Calculated properties

r²SCAN predicts that a scandium atom occupying a silicon lattice site in beta-Si3N4 (most stable geometry for each charge state) (remark: not checked against measurements) has a defect relaxation volume for q = 0 of 12.2 Å³. RPBE//r2SCAN+rVV10 predicts that a full inhibitor layer of (dimethylamino)trimethylsilane (bound by SiMe3(NMe2) → SiC5H14N* + ½ H2) on bare tungsten(110) (1.48 nm² surface unit cell, packing density 2.0 molecules/nm²) (remark: r2SCAN+rVV10 missed its lab check on layers' densities and losses) has a mean energy of reaction per molecule of 0.71 eV and a reaction energy of putting back the most weakly held molecule of 1.00 eV. rev-vdW-DF2//r2SCAN+rVV10 gives the reaction In* + NbCl5(g) → [1 Nb in In's place, with 2 Cl adsorbed]* + InCl3(g) at a top In atom (originally bonded to 5 O) on bare bixbyite In2O3(111) (1.78 nm² cell) (remark: not checked against measurements) a conversion-step reaction energy (negative = exothermic) of -3.57 eV. rev-vdW-DF2 gives the band of the O-H stretch of OH bonded to Si (2 modes per cell) at the reacting site before the step O-H* + SiPh(OMe)3 → O-SiPh(OMe)2* + MeOH on amorphous SiO2 surface with 4.1 OH groups per nm² (1.5 nm² surface cell) (remark: not checked against measurements; one small patch, and a learned potential made the glass) an IR intensity per cell with the field normal to the surface of 61 km/mol.